wurtzite AlN (P63mc), Hf on Al's site next to a vacancy of N, net spin 2 μB at charge 0 and 1 μB at charge -1 by HSE => (-1/0) defect level above the top of the valence band 4.28 eV, (-1/0) defect level below the bottom of the conduction band 1.32 eV
monoclinic HfO2 (P21/c), vacancy of Hf next to interstitial H, net spin 1 μB at charge -2 and 0 μB at charge -3 by r²SCAN (remark: one charge is never the lowest (negative U); this method missed its lab check) => (-3/-2) defect level above the top of the valence band 0.83 eV, (-3/-2) defect level below the bottom of the conduction band 3.76 eV
rhombohedral Bi3SbTe6 (R-3m, rhombohedral), hydrogen interstitial defect, alloy with an ordered atomic arrangement by r2SCAN+rVV10 with HSE06 band edges (remark: a lower state may be missing; spin-orbit coupling matters here, and is left out; this method missed its lab check) => (-1/+1) defect level above the top of the valence band 0.46 eV, (-1/+1) defect level below the bottom of the conduction band 0.24 eV
tetragonal MgZnSe2 (P-4m2, tetragonal), chromium interstitial defect, alloy with an ordered atomic arrangement by DD-RSH-CAM (remark: a lower state may be missing; less sure for a partly filled d or f shell; this method missed its lab check) => (+1/+2) defect level above the top of the valence band 1.61 eV, (+1/+2) defect level below the bottom of the conduction band 2.14 eV
gallium nitride (GaN), indium incorporated on the gallium sublattice adjacent to a vacant gallium site, M_tot = 2 μ_B at q = +1, M_tot = 3 μ_B at q = 0 by DD-r2SCAN (remark: the same atoms are lower as another defect; may be a broken-symmetry spin state; the spin is unsure) => (0/+1) defect level above the top of the valence band 1.00 eV, (0/+1) defect level below the bottom of the conduction band 2.69 eV
cubic InAl3P4 (P-43m, cubic), ruthenium incorporated on the indium sublattice, alloy with an ordered atomic arrangement by HSE (remark: less sure for a partly filled d or f shell; a charge may not be stable; the host's gap may be too narrow) => (-2/-1) defect level above the top of the valence band 2.17 eV, (-2/-1) defect level below the bottom of the conduction band 0.23 eV
cubic Al4Sb3As (P-43m, cubic), boron interstitial defect, alloy with an ordered atomic arrangement by G₀W₀@r2SCAN + r2SCAN+rVV10 relaxation energies (remark: a lower state may be missing; spin-orbit coupling matters here, and is left out; a charge may not be stable; not converged with the cell's size; not checked against measurements) => (0/+1) defect level above the top of the valence band 1.12 eV, (-1/0) defect level above the top of the valence band 1.14 eV
cubic scandium oxide, argon interstitial defect by DD-RSH-CAM (remark: the carriers may be the host's own; a lower state may be missing; the guest may have taken a host atom's site; the host's gap may be too wide; this method missed its lab check) => (0/+2) defect level above the top of the valence band 2.27 eV, (0/+2) defect level below the bottom of the conduction band 5.01 eV
zinc selenide (ZnSe), native selenium interstitial, charge-state-specific ground-state geometry by DD-r2SCAN (remark: not checked against measurements) => (0/+1) defect level above the top of the valence band 0.54 eV, pressure coefficient of ε(+1/0) − E_V -23 meV/GPa, pressure coefficient of the (+1/0) transition level relative to the conduction band, as depth below the CBM 93 meV/GPa
hafnon (hafnium silicate), silicon-on-hafnium antisite defect adjacent to a vacant hafnium site, charge-state-specific ground-state geometry by r²SCAN (remark: not checked against measurements) => (-1/0) defect level above the top of the valence band 0.48 eV, pressure coefficient of ε(0/-1) − E_V 7 meV/GPa, pressure coefficient of the (0/-1) transition level relative to the conduction band, as depth below the CBM 18 meV/GPa
wurtzite ZnO (P63mc), Pb on Zn's site, in its lowest form at each charge by HSE (remark: not checked against measurements) => (+1/+2) defect level above the top of the valence band 1.06 eV, pressure coefficient of ε(+2/+1) − E_V -8 meV/GPa, pressure coefficient of the (+2/+1) transition level relative to the conduction band, as depth below the CBM 25 meV/GPa
sinoite (disilicon dinitride oxide), oxygen-on-nitrogen antisite defect, M_tot = 0 μ_B at q = +1, M_tot = 1 μ_B at q = 0 by HISS (remark: one charge is never the lowest (negative U); this method missed its lab check) => (0/+1) defect level above the top of the valence band 5.23 eV, (0/+1) defect level below the bottom of the conduction band 2.20 eV
magnesium aluminate spinel, lead incorporated on the aluminum sublattice by r2SCAN with HSE06 band edges (remark: spin-orbit coupling matters here, and is left out; a charge may not be stable; the host's gap may be too narrow; this method missed its lab check) => (0/+1) defect level above the top of the valence band 3.97 eV, (0/+1) defect level below the bottom of the conduction band 3.21 eV, (-1/0) defect level above the top of the valence band 4.05 eV, (-1/0) defect level below the bottom of the conduction band 3.13 eV
anatase titanium dioxide, nitrogen incorporated on the oxygen sublattice, net magnetization 1 μB (q = +4), 2 μB (q = +3), metastable geometry for q = +4 by HISS (remark: it has rearranged away from the named sites; one charge is never the lowest (negative U); this method missed its lab check) => (+3/+4) defect level above the top of the valence band 2.83 eV, (+3/+4) defect level below the bottom of the conduction band 1.63 eV
silicon (Si), sulfur-vacancy complex, charge-state-specific ground-state geometry by DD-r2SCAN (remark: the spin is unsure) => (-1/0) defect level above the top of the valence band 1.00 eV, pressure coefficient of ε(0/-1) − E_V 25 meV/GPa, pressure coefficient of the (0/-1) transition level relative to the conduction band, as depth below the CBM -42 meV/GPa
gallium arsenide (GaAs), zinc incorporated on the gallium sublattice adjacent to a vacant gallium site, M_tot = 0 μ_B at q = -2, M_tot = 1 μ_B at q = -3 by DD-r2SCAN (remark: the same atoms are lower as another defect; the spin is unsure; the pair isn't bound at some charges) => (-3/-2) defect level above the top of the valence band 0.56 eV, (-3/-2) defect level below the bottom of the conduction band 0.78 eV
diamond (carbon), substitutional cobalt atom, M_tot = 1 μ_B at q = 0, M_tot = 2 μ_B at q = -1 by r²SCAN (remark: this method missed its lab check) => (-1/0) defect level above the top of the valence band 2.96 eV, (-1/0) defect level below the bottom of the conduction band 1.40 eV
rutile SnO2 (P42/mnm), Cu on Sn's site, net spin 2 μB at charge -1 and 1 μB at charge -2 by HSE => (-2/-1) defect level above the top of the valence band 2.39 eV, (-2/-1) defect level below the bottom of the conduction band 0.47 eV
β-Si3N4 (P63/m), P on Si's site next to a vacancy of N, on the N site with 3 Si neighbours at a mean 1.74 Å, net spin 0 μB at charge 0 and 1 μB at charge -1 by DD-r2SCAN (remark: one charge is never the lowest (negative U)) => (-1/0) defect level above the top of the valence band 4.84 eV, (-1/0) defect level below the bottom of the conduction band 2.11 eV
tetragonal strontium titanate (I4/mcm, tetragonal), ruthenium incorporated on the titanium sublattice, M_tot = 1 μ_B at q = -1, M_tot = 0 μ_B at q = -2 by r²SCAN (remark: depends on the cell's size; may include a distortion of the host itself; this method missed its lab check) => (-2/-1) defect level above the top of the valence band 1.92 eV, (-2/-1) defect level below the bottom of the conduction band 0.38 eV
cubic boron nitride (BN) (F-43m, cubic), vacant boron site, M_tot = 2 μ_B at q = -1, M_tot = 1 μ_B at q = -2 by r²SCAN (remark: this method missed its lab check) => (-2/-1) defect level above the top of the valence band 2.36 eV, (-2/-1) defect level below the bottom of the conduction band 2.64 eV
zincblende zinc sulfide, boron interstitial defect by r2SCAN with HSE06 band edges (remark: a lower state may be missing; an unsure finite-size correction; the host's gap may be too narrow) => (+1/+3) defect level above the top of the valence band 1.28 eV, (+1/+3) defect level below the bottom of the conduction band 2.10 eV